Calculated properties

At the RPBE//rev-vdW-DF2 level, the reaction cyclo[CCHCHCHCH]* → cyclo[CCCHCHCH]* + H* on Al/Rh-terminated RhAl(110) (remark: not checked against measurements) shows a surface reaction energy ΔE, each adsorbate in its own cell of -0.25 eV.

According to r2SCAN-D4//ωB97X-D3(BJ), the polar dissociation of an isolated AlH$_2$(SH) molecule to AlH(SH)⁺ and H⁻ by electron impact (remark: not checked against measurements) has a 0 K thermochemical threshold energy of 9.99 eV.

At the r2SCAN+rVV10 level, one triplet O2 molecule in amorphous-phase Si$_4$O$_5$N$_2$ (energetically preferred site in one glass model, centered 2.67 Å from the nearest atom of the unperturbed network, closest approach O–O at 2.77 Å) (remark: not checked against measurements; a learned potential made the glass; the search can miss sites where the gas takes an electron or reacts) shows a solution energy (relative to the free gas, negative if bound) of -0.25 eV and a ZPE correction to E$_{sol}$ of 0.04 eV.

At the ωB97M-V//ωB97X-D3(BJ) level, the gas-phase dissociative electron attachment e⁻ + HfF4(SMe2) → HfF3(SMe2)⁻ (as loosely held pieces) + F (remark: not checked against measurements) shows a 0 K thermochemical threshold energy of 6.21 eV.

At the RPBE on rescaled r2SCAN geometries level, the P interstitial (P$_\text{i}$) in titanium disilicide (TiSi$_2$) (Fddd) (ground-state site, P source: PH$_3$, by-product: H$_2$) (remark: not checked against measurements; a lower, broken-up form of the interstitial isn't counted) shows a dissolution energy neglecting zero-point vibrations of 2.43 eV and an E$_{sol}$ incl. r2SCAN ZPE of 2.25 eV.

At the r2SCAN+rVV10//rev-vdW-DF2 level, the CCHCHC/Ir(211) adsorption system (remark: the same calculation in rev-vdW-DF2 missed its lab check) shows a formation energy relative to CH$_4$(g) and H$_2$(g) of 4.06 eV.

According to r2SCAN + harmonic transition-state theory, near-interface oxygen vacancy in a-SiO$_2$/a-InGaZnO$_4$ (1.3 Å into the amorphous SiO2 from interface 2, total charge +1, reaction: among the atoms of Si-H-Si, a step that breaks In-O, Zn-O, Zn-O, O-Si and Si-H and forms In-O, Zn-O, Si-Si and O-H) (remark: one path at one site in one model; a more direct path may be much lower; only H's modes are counted; no tunnelling; not checked against measurements) has a forward-rate isotope ratio, H over D, at T = 125 °C of 2.2 and a forward-rate isotope ratio, H over D, at T = 400 °C of 1.7.

At the r2SCAN with spin–orbit coupling + Boltzmann transport with a constant mean free path level, Pu2C3-type diyttrium tricarbide (r²SCAN geometry) (remark: not checked against measurements) shows an orbital contribution to the transverse MR ratio (3-axis avg., B·λ = 100 T·nm) of 3.3 %, an orbital contribution to the transverse MR ratio (3-axis avg., B·λ = 1000 T·nm) of 110 %, an orbital Δρ/ρ (B ∥ I, three-axis average, Bℓ = 100 T nm) of 0.88 % and an orbital Δρ/ρ (B ∥ I, three-axis average, Bℓ = 1000 T nm) of 10 %.

According to optB88-vdW//rev-vdW-DF2, surface-bound Co(CH$_2$CHCH)(CO)$_3$ on silicon-terminated CoSi$_2$(111) (remark: the same calculation in rev-vdW-DF2 missed its lab check) has a reaction energy to form it from solid cobalt and gaseous CH$_4$, H$_2$O and H$_2$ of 7.44 eV.

According to transition-state theory with Eckart tunneling on ωB97M-V//ωB97X-D3(BJ), the gas-phase reaction H2O + cyclo[CH2SiH2CH2SiH2] → CH3SiH2CH2SiH2OH (second reactant: a molecular model of a carbosilane ring of two Si; surface modeled: a low-k organosilicate) (remark: not checked against measurements) has a log₁₀ of the rate coefficient in cm³ molecule⁻¹ s⁻¹ at 100 °C in the high-pressure limit of -31.4, a log₁₀ of the rate coefficient in cm³ molecule⁻¹ s⁻¹ at 200 °C in the high-pressure limit of -27.5, a log₁₀ of the rate coefficient in cm³ molecule⁻¹ s⁻¹ at 300 °C in the high-pressure limit of -25.0 and a log₁₀ of the rate coefficient in cm³ molecule⁻¹ s⁻¹ at 400 °C in the high-pressure limit of -23.2.

According to LAK on r2SCAN geometries, an In atom (neighbours O at 2.09, 2.14, 2.17, 2.19, 2.22 and 2.50 Å; nearest metal Zn at 2.96 Å; 4.31 Å from the defect) at an O vacancy holding one H (charge 0; as H on metal; the missing O was bonded to 3 In and 1 Ga; nearest metals Ga at 1.9 Å, In at 2.3 Å, In at 2.5 Å, In at 2.8 Å and In at 2.9 Å) in a-InGaZnO$_4$ at a low density of 5.53 g/cm³ (remark: a learned potential made the glass; this form is never the stable one in HSE06) has a l = 0 component of the spin population in the atom's PAW augmentation sphere of 0.001 electrons, a n$_p$↑ − n$_p$↓ within the atomic PAW sphere of 0.001 electrons and a l = 2 spin population in the atom's PAW augmentation sphere of 0.001 electrons.

At the TASK level, an O vacancy near the interface of SiO$_2$ on a Si$_{0.5}$Ge$_{0.5}$(001) layer strained to the Si lattice (d = 2.1 Å from interface 2 into a-SiO$_2$, local coordination 2 × Si) (remark: one site in one model; shallow levels aren't counted) shows a lowest-energy charge state over the entire Si$_{0.5}$Ge$_{0.5}$ bandgap of 0.00 e.

At the r2SCAN+rVV10 level, the monoclinic polymorph of HfO$_2$ (space group P21/c) (ε$_{xx}$ = ε$_{yy}$ = -2% referred to the polar phase's (001) plane, this phase's own lowest-energy orientation) (remark: not checked against measurements) shows an energy above the polar Pca2_1 film of -36.4 meV per formula unit.

At the optB88-vdW//rev-vdW-DF2 level, the reaction Ru(Me-amd)2(CO)2* + H* → Ru(Me-amd)(CO)2* + HMe-amd* on Ru(10-11) (HMe-amd: N,N'-dimethylacetamidine, Me-amd: N,N'-dimethylacetamidinate) (remark: this method puts whole depositions too far uphill) shows a surface reaction energy ΔE, each adsorbate in its own cell of -0.69 eV.

According to DFT-PBEsol, the band of the umbrella of CH3 bonded to N (2 modes per cell) at the reacting site after the step O-H* + O-Hf(NEtMe)3* → (O)2Hf(NEtMe)2* + HNEtMe (earlier: Hf(NEtMe)4 binds at O-H and loses NEtMe as HNEtMe) on a-SiO$_2$ surface at a coverage of 4.1 OH/nm² (1.5 nm² per periodic cell) (remark: not checked against measurements; one small patch, and a learned potential made the glass; the product may have lower forms; rough, from few k-points) has an IR intensity per cell summed over both in-plane directions of 7.6 km/mol.

At the ωB97M-V//r2SCAN+rVV10 level, the reaction S-H* + HfCl4 → S-HfCl3* + HCl (first ligand exchange) on Ge(100)-(2×1) with SH-Ge-Ge-H dimers, all oriented the same way along the row (in-plane supercell area 1.28 nm²) (remark: r2SCAN+rVV10 missed its lab check on barriers; no saddle was found) shows an E$_a$ from the adsorbed state of 1.12 eV and an effective energy barrier including the desorption step (largest climb from any state to any later state) of 1.12 eV.

At the DFT (r2SCAN) level, an O atom (bonded to 1 Ga and 2 Zn; 3.94 Å from the defect) at interstitial H (charge +1; as a hydroxyl; nearest metals Zn at 2.4 Å, Zn at 2.4 Å, Zn at 2.5 Å, Ga at 2.6 Å and Ga at 2.7 Å) in non-crystalline Ga-Zn oxide of metal composition Ga:Zn = 1:1 (remark: not checked against measurements; a learned potential made the glass; includes a lasting rearrangement of the glass; without the cell's charged background, about 0.2 eV higher per unit of positive charge; with the core hole its sign may differ) shows an initial-state oxygen 1s core-electron binding energy minus its mean value in the film without defects of -0.35 eV and an initial-state O 1s core-level shift (CLS) from the same atom's binding energy in the pristine structure of -0.06 eV.

According to ωB97M-V//ωB97X-D3(BJ), gaseous Sn(allyl)Me3 (name: (allyl)trimethyltin) (remark: the ion is at best metastable) has a C(2p) character of the attached electron's orbital at the anion's equilibrium geometry of 35 %, a Sn(5p) character of the attached electron's orbital at the anion's equilibrium geometry of 31 %, a Sn(5s) character of the attached electron's orbital at the anion's equilibrium geometry of 16 %, a C(2s) character of the attached electron's orbital at the anion's equilibrium geometry of 7 %, a fraction of the relaxed anion's excess-electron orbital outside the occupied free-atom shells of 8 % and an RMS radius of the excess-electron orbital in the relaxed anion of 2.8 Å.

At the r2SCAN+rVV10 level, one N2 molecule in hydrogenated amorphous SiCN with 21 atomic percent hydrogen (simulated as Si$_{46}$N$_{32}$C$_{26}$H$_{28}$) (at the migration bottleneck of one glass model, centred 1.21 Å from the nearest atom before gas insertion, tightest contact 1.93 Å from guest N to host H) (remark: the glass is a bond-switching model; for the intact gas, which may also react with the glass; the gas only turns or shifts at the saddle; the gas is partly an ion, which semilocal DFT favours) shows a length of the diffusive jump over the energy barrier of 0.6 Å, a greatest start-to-end displacement of an atom of the glass matrix in the activated hop of 3.3 Å, a saddle-point energy of that single hop relative to its higher-energy endpoint (lower-precision settings) of 0.70 eV and a diffusion barrier of that individual hop from its more stable site, with coarser settings of 1.32 eV.

According to DFT (LDA), Pca2_1 HfO$_2$:(La,Si) with 6.25% La and 3.12% Si on the cation sublattice and 1.56% charge-compensating V_O on the O sublattice (unstressed, one Hf$_{29}$La$_2$SiO$_{63}$ special quasi-random structure, single-domain, long axis labelled 1, positive 3 along the polarization relative to the fluorite parent phase) (remark: not checked against measurements; a more distorted form of the stress-free polar phase is lower) has a d33 piezoelectric coefficient of -2.6 pm/V, a d31 piezoelectric coefficient of -0.3 pm/V, a d32 piezoelectric coefficient of -1.8 pm/V, a d15 piezoelectric coefficient of 0.4 pm/V, a d24 piezoelectric coefficient of 10.4 pm/V and an effective piezoelectric coefficient d33,f of a clamped film along c of -3.41 pm/V.

At the LAK level, Ti on Hf's site in a stack of amorphous HfO2 and amorphous SiO2 between TiN(001) electrodes with 1.7 more O per nm² (2.1 Å from the electrode's outer plane at interface 1 (with the amorphous HfO2), at a site bonded to 1 N + 6 O, 8.6×10¹³ per cm²) (remark: one site in one model; includes a wider rearrangement of the stack; not checked against measurements) shows a formation energy at the electrode's Fermi level (against hcp Ti and hcp Hf) of 0.26 eV.

At the scalar-relativistic r2SCAN level, an isolated pair of neutral As and La atoms (lowest electronic state found, classical scattering by the repulsive part of the potential, La striking As at rest, by laboratory energy) (remark: not checked against measurements) shows a nuclear stopping cross section per target atom at a projectile energy of 285 eV of 676 eV Å², a nuclear stopping cross section per target atom at a projectile energy of 856 eV of 1250 eV Å², a nuclear stopping cross section per target atom at a projectile energy of 2854 eV of 2280 eV Å² and a nuclear stopping cross section per target atom at a projectile energy of 8562 eV of 3590 eV Å².

According to DD-r2SCAN, As on Si's site in beta-Si3N4 (P63/m) (in its lowest form at each charge) (remark: not checked against measurements) has a transition level ε(-1/-3) measured from the VBM of 5.53 eV, a pressure coefficient of the (-1/-3) transition level relative to the valence band maximum of 14 meV/GPa and a pressure dependence of the (-1/-3) level depth below E$_C$, d(E$_C$ − E$_T$)/dP of 0 meV/GPa.

According to r2SCAN+rVV10, an N atom (bonded to 2 C and Hf; one of 2 alike) of intact adsorbed Hf(NEtMe)4 on bare monoclinic ZrO2(-111) (coverage 0.75 per nm²) has a shortest N–C bond of 1.45 Å, a maximum N–C bond length of 1.46 Å, a nitrogen–hafnium bond length of 2.09 Å and a z − z(top heavy atom of the adsorbate-free surface) of 2.7 Å.